DFT results

crystal	symmetry	case	functional	remark	defect-induced change in the 3d binding energy of one cadmium atom 2.0 Å from the center of the defect (initial-state model, relative to the perfect crystal) [eV]	initial-state Cd 3d core-level shift (CLS) in binding energy vs. pristine bulk, mean over 2 atoms 3.4 Å from the defect centre [eV]	initial-state Te 3d core-level shift (CLS) in binding energy vs. pristine bulk, mean over 2 atoms 4.0 Å from the defect centre [eV]	initial-state Cd 3d core-level shift (CLS) in binding energy vs. pristine bulk, mean over 2 atoms 4.2 Å from the defect centre [eV]	defect-induced change in the 3d binding energy of one cadmium atom 4.7 Å from the center of the defect (initial-state model, relative to the perfect crystal) [eV]	defect-induced change in the 3d binding energy of one tellurium atom 5.2 Å from the center of the defect (initial-state model, relative to the perfect crystal) [eV]
zinc blende CdTe	F4̄3m, No. 216	phosphorus–vacancy defect pair (P(Te)–V(Te)), q = +1	r²SCAN	such values missed their lab check, which had only other elements	0.28	-0.04	0.29	0.64	-0.12	0.12